First-principles data

gas-phase dissociative electron attachment e⁻ + GeMe3(CH2Ph) → GeMe2(CH2Ph)⁻ + CH3 | ωB97M-V//ωB97X-D3(BJ) (remark: not checked against measurements) | 0 K thermochemical threshold energy 1.91 eV
gas-phase ion-pair formation e⁻ + Ti(CH2SiMe3)Cl3 → Ti(CH2SiMe3)Cl2⁺ (rearranged) + Cl⁻ + e⁻ | PBE0-D3(BJ)//ωB97X-D3(BJ) (remark: not checked against measurements) | 0 K thermochemical threshold energy 7.34 eV
gas-phase DEA channel SiH3(CH=CH2) + e⁻ → SiH3⁻ + C2H3 | PBE0-D3(BJ)//ωB97X-D3(BJ) (remark: not checked against measurements) | 0 K thermochemical threshold energy 2.62 eV
the gas-phase dissociative electron attachment e⁻ + Rh(NH2)2 → Rh(NH2) + NH2⁻ | ωB97M-V//ωB97X-D3(BJ) (remark: not checked against measurements) | 0 K thermochemical threshold energy 2.09 eV
the gas-phase dissociative ionization e⁻ + SiOCl(OH) → SiOCl + OH⁺ + 2 e⁻ | ωB97M-V//ωB97X-D3(BJ) (remark: not checked against measurements) | 0 K thermochemical threshold energy 18.22 eV
the gas-phase dissociative ionization e⁻ + ZrClBr2 → ZrClBr⁺ + Br + 2 e⁻ | B2GP-PLYP-D3(BJ)//ωB97X-D3(BJ) (remark: not checked against measurements) | 0 K thermochemical threshold energy 11.82 eV
loss of Cl⁻ from TiF2Cl on gas-phase electron attachment to leave neutral TiF2 | CCSD(T)//ωB97X-D3(BJ) (remark: not checked against measurements) | 0 K thermochemical threshold energy 1.36 eV
loss of Cl⁻ from PHCl2 on gas-phase electron attachment to leave neutral PHCl | PBE0-D3(BJ)//ωB97X-D3(BJ) (remark: not checked against measurements) | 0 K thermochemical threshold energy -0.21 eV
gas-phase dissociative ionization e⁻ + AsH(iPr) → As(iPr) + H⁺ + 2 e⁻ | ωB97M-V//ωB97X-D3(BJ) (remark: not checked against measurements) | 0 K thermochemical threshold energy 16.38 eV
the gas-phase dissociative electron attachment e⁻ + BMe(NEt2) → B(NEt2) + CH3⁻ | r2SCAN-D4//ωB97X-D3(BJ) (remark: not checked against measurements) | 0 K thermochemical threshold energy 3.21 eV
In⁺ formation with allyl radical loss by electron impact in the gas phase (e + In(C3H5) → In⁺ + C3H5 + 2e) | ωB97M-V//ωB97X-D3(BJ) (remark: not checked against measurements; a structure keeps a stray imaginary mode) | 0 K thermochemical threshold energy 7.64 eV
gas-phase dissociative ionization e⁻ + [GaH3]2 → GaH3⁺ (as loosely held pieces) + GaH3 + 2 e⁻ | B2GP-PLYP-D3(BJ)//ωB97X-D3(BJ) (remark: not checked against measurements) | 0 K thermochemical threshold energy 11.20 eV
the gas-phase ion-pair formation e⁻ + Hf(CH2tBu)Cl3 → HfCl3⁻ + CH2tBu⁺ (rearranged) + e⁻ | ωB97M-V//ωB97X-D3(BJ) (remark: not checked against measurements) | 0 K thermochemical threshold energy 8.34 eV
the gas-phase dissociative electron attachment e⁻ + HfF(OH)3 → HfF(OH)2⁻ + OH | PBE0-D3(BJ)//ωB97X-D3(BJ) (remark: not checked against measurements) | 0 K thermochemical threshold energy 4.89 eV
the gas-phase dissociative electron attachment e⁻ + PH2(OMe) → PH(OMe) + H⁻ | ωB97M-V//ωB97X-D3(BJ) (remark: not checked against measurements) | 0 K thermochemical threshold energy 2.55 eV
electron-induced loss of a singly charged chlorine cation from gas-phase WClBr2 leaving neutral WBr2 and 2 free electrons | ωB97M-V//ωB97X-D3(BJ) (remark: not checked against measurements) | 0 K thermochemical threshold energy 17.42 eV
gas-phase ion-pair formation e⁻ + Si(NHtBu) → Si⁻ + NHtBu⁺ (rearranged) + e⁻ | r2SCAN-D4//ωB97X-D3(BJ) (remark: not checked against measurements) | 0 K thermochemical threshold energy 7.59 eV
the gas-phase dissociative ionization e⁻ + SiCl2(C2H4) → SiCl(C2H4)⁺ (rearranged) + Cl + 2 e⁻ | PBE0-D3(BJ)//ωB97X-D3(BJ) (remark: not checked against measurements) | 0 K thermochemical threshold energy 11.89 eV
the gas-phase dissociative electron attachment e⁻ + MoPhCl5 → MoPhCl4⁻ + Cl | r2SCAN-D4//ωB97X-D3(BJ) (remark: not checked against measurements) | 0 K thermochemical threshold energy -2.05 eV
gas-phase ion-pair formation e⁻ + GaH3(thf) → GaH3⁻ + THF⁺ + e⁻, thf: tetrahydrofuran | B2GP-PLYP-D3(BJ)//ωB97X-D3(BJ) (remark: not checked against measurements) | 0 K thermochemical threshold energy 9.86 eV
the gas-phase dissociative ionization e⁻ + AlF3(py) → AlF2(py) + F⁺ + 2 e⁻, py: pyridine | PBE0-D3(BJ)//ωB97X-D3(BJ) (remark: not checked against measurements) | 0 K thermochemical threshold energy 24.30 eV
the gas-phase dissociative electron attachment e⁻ + SnBrI → SnBr + I⁻ | PBE0-D3(BJ)//ωB97X-D3(BJ) (remark: not checked against measurements) | 0 K thermochemical threshold energy -0.24 eV
gas-phase dissociative ionization e⁻ + GaMeI2 → GaMeI⁺ + I + 2 e⁻ | ωB97M-V//ωB97X-D3(BJ) (remark: not checked against measurements) | 0 K thermochemical threshold energy 9.70 eV
gas-phase EI fragmentation CHCl + e⁻ → [CCl]⁺ + H + 2e⁻ | r2SCAN-D4//ωB97X-D3(BJ) (remark: a ground state's spin is unsure) | 0 K thermochemical threshold energy 12.45 eV